r2SCAN predicts that Fe substituting for Co in MnCoNi2 in P4/mmm (25% Fe) has a N(E) within ~0.4 eV of EF of 0.586 states/eV per atom, a spin polarisation of the electronic states near the Fermi level of -44.29 %, a net magnetic moment of the simulation cell (spin only) of 27.64 μB and a largest single-site spin moment (m_max) of 3.519 μB.

r2SCAN gives GaInZn in #2 an average volume per atom of 20 Å^3/atom.

HSE06 gives a neutral Rh-site vacancy (next to 2 Co and 10 Rh) in Co2Rh7 in #162 (27-atom cell) (remark: not the ground state) a N(E) within ~0.4 eV of EF of 0.701 states/eV per atom, a spin polarisation of the electronic states near the Fermi level of -22.34 %, a net magnetic moment of the simulation cell (spin only) of 31.96 μB and a largest single-site spin moment (m_max) of 2.431 μB.

r2SCAN predicts that Ba12Sr3PTe14 in Fmm2 has a calculated gap between the highest occupied and lowest unoccupied levels of 0.000 eV.

r2SCAN predicts that AgAuBa2Pb12 in #139 has an average volume per atom of 34 Å^3/atom.

r2SCAN predicts that the (11-20) facet of Al2N4ScY in #160 (6.2 Å film) has an electron affinity χ of 2.1 eV.

rMS-RPBEl predicts that a two-dimensional (2D) nanosheet of Ta5Te2 in #139 (1 layer) has a work function Φ of 3.7 eV.

r2SCAN predicts that the (110) surface of PdAl2 in Fm-3m (14.6 Å film) has a surface energy of 1.4 J m⁻².

PBEsol predicts that AgAlCu2Ni12 in #2 (remark: doubtful: it relaxed to a cell whose proportions differ from the given one's by over 8%) has an average volume per atom of 11 Å^3/atom.

r2SCAN gives PPdSr in #198 an average volume per atom of 22 Å^3/atom.

r2SCAN gives the (101) facet of Ge4Ni in #125 (3.8 Å film) (remark: doubtful) a N(E) within ~0.2 eV of EF of 0.557 states/eV per atom.

PBEsol predicts that a neutral Ge vacancy (site 3 of 3) in Ge5Si2C in Cmm2 (32-atom cell) has a N(E) within ~0.4 eV of EF of 0.275 states/eV per atom.